Q: What does PBEsol give for CeZnCd (No. 189) (remark: doubtful)?
A: The magnetization M is 0.2 μ_B/atom.